Nb<sub>2</sub>Se (#129); DFT (r2SCAN); net magnetic moment μ: 0.00 Bohr magnetons per atom
Nb<sub>3</sub>WCrSiB<sub>2</sub> (#42); DFT (r2SCAN); net magnetic moment μ: 0.00 Bohr magnetons per atom